First-principles data

formula; space group; method; result
Mg2HfZn6; Immm; r²SCAN; "average Bader volume of Mg 6.3 Å^3; average Bader volume of Hf 16.2 Å^3; average Bader volume of Zn 19.8 Å^3"
GaIn4Mg4; I4/mmm; r²SCAN; "average Bader volume of Mg 12.1 Å^3; average Bader volume of In 32.3 Å^3; average Bader volume of Ga 25.9 Å^3"
IrZn2BiO8; Cmmm; r²SCAN; "average Bader volume of Bi 13.3 Å^3; average Bader volume of Zn 8.6 Å^3; average Bader volume of Ir 10.2 Å^3; average Bader volume of O 12.2 Å^3"
GaInS3; Cmc21; r2SCAN+rVV10; "average Bader volume of In 15.0 Å^3; average Bader volume of Ga 12.8 Å^3; average Bader volume of S 27.9 Å^3"
Al2CeGe2; P-3m1; r²SCAN; "average Bader volume of Ce 22.6 Å^3; average Bader volume of Al 9.8 Å^3; average Bader volume of Ge 34.0 Å^3"
Tl3Sn2TaSe6; C2/m; r2SCAN+rVV10; "average Bader volume of Tl 29.9 Å^3; average Bader volume of Sn 22.2 Å^3; average Bader volume of Ta 14.2 Å^3; average Bader volume of Se 29.7 Å^3"
Cu2Mg2Ba3P4; P-3m1; r²SCAN; "average Bader volume of Ba 26.5 Å^3; average Bader volume of Mg 6.6 Å^3; average Bader volume of Cu 17.6 Å^3; average Bader volume of P 34.4 Å^3"
CdCu2SiTeSe3; Cm; r²SCAN; "average Bader volume of Cu 15.8 Å^3; average Bader volume of Cd 22.0 Å^3; average Bader volume of Si 11.4 Å^3; average Bader volume of Te 35.4 Å^3; average Bader volume of Se 29.8 Å^3"